With CCSD(T) with measured sublimation enthalpies and rev-vdW-DF2's formation energy of the solid, we obtain for the reaction Rh(CH2CHCH2)(CO)2(g) + 2 Al(CH3)2Cl(g) → RhAl(s) + Al(CH3)Cl2(g) + CH3CHCH2(g) + 3/2 C2H2(g) + 2 CO(g) + 5/2 H2(g) a ΔH(298 K) of reaction of 2.15 eV.
Calculations on the Zn_Al defect in wurtzite AlN [P6_3mc, no. 186] (charge -1, no free-carrier scattering, 1e20 defects/cm³) with PBEsol (partly with r2SCAN force constants) + T-matrix and Boltzmann transport (remark: the same calculation in r2SCAN missed its lab check on dopants that give free carriers; the defect's scattering is probably a little low) yield a phonon thermal conductivity normal to the c-axis at 300 K of 152 W m-1 K-1 and a lattice thermal conductivity along the c axis at 300 K of 149 W m-1 K-1.
With scalar-relativistic ωB97M-V, we obtain for an isolated pair of neutral Cu and Tc atoms (lowest electronic state found, head-on collision, by centre-of-mass energy) (remark: not checked against measurements) a minimum interatomic separation R_min in a collision at 1 eV of 1.862 Å, a minimum interatomic separation R_min in a collision at 3 eV of 1.741 Å, a minimum interatomic separation R_min in a collision at 10 eV of 1.534 Å, a minimum interatomic separation R_min in a collision at 30 eV of 1.295 Å, a minimum interatomic separation R_min in a collision at 100 eV of 1.037 Å and a minimum interatomic separation R_min in a collision at 300 eV of 0.814 Å.
Calculations on a single oxygen vacancy flanked by 2 N that substitute for 2 O, near the interface of amorphous HfO2 on amorphous In2O3 (5.4 Å into the amorphous HfO2 from interface 1) with TASK (remark: one site in one model; one charge is only metastable; a nearby site is lower; a lower state of another sort isn't counted; includes a wider rearrangement of the stack; the same calculation in HSE06 missed its lab check) yield a +2/+1 CTL referenced to the VBM of amorphous In2O3 of 3.56 eV.
Calculations on wurtzite AlN co-doped with Ca (12.5% of cation sites) and Hf (12.5% of cation sites) (stress-free, one quasi-random Al36Ca6Hf6N48 cell) with LDA yield an ε⊥(0) relative to c at fixed strain of 9.62 and an ε33^S (static) of 12.23.
With PBE0-D3(BJ), we obtain for the gas-phase reaction HfCl3(NiPr2) → HfCl3(NHiPr) + propene (remark: not checked against measurements) a ΔrH(298 K) of 85.6 kJ mol⁻¹ and an entropy of reaction, ΔS_rxn (T = 298 K, P = 1 bar) of 197 J/(mol K).
Calculations on the gas-phase reaction AlHI2 → AlI + HI with r2SCAN+rVV10//PBE0-D3(BJ) (remark: the same calculation in ωB97M-V missed its lab check on main-group barriers) yield an enthalpy barrier at 298 K for one step of 222.3 kJ mol⁻¹.
With PW6B95-D3(BJ)//ωB97X-D3(BJ), we obtain for the product complex of the gas-phase reaction HCl + Si(OCH3)(OSiH3)3 → CH3OH + SiCl(OSiH3)3 (singlet; second reactant: a molecular model of a methoxy group; surface modeled: silica) (remark: not checked against measurements) a H_rel (298 K, separated reactants as zero) of -11.2 kJ mol⁻¹.